Cd4As2S(11-20) (P3m1, trigonal) (8.9 Å thick) was studied in DFT (PBEsol), where its valence band maximum below the vacuum level equals 5.14 eV.